Computed values

According to r²SCAN with half a core hole, an O atom (neighbours Ga at 1.85 Å (which has 4 O), In at 2.06 Å (5 O), In at 2.13 Å (6 O)) in InGaZnO4 in the amorphous phase (quenched structure 5, no defects, broadening of 1 eV, energy axis shifted so the ZnO peak matches experiment) (remark: not checked against measurements; a learned potential made the glass) has a peak cross-section of the O K-edge absorption (1st of 2 peaks) of 1.01 Mb and a peak cross-section of the O K-edge absorption (2nd of 2 peaks) of 0.92 Mb.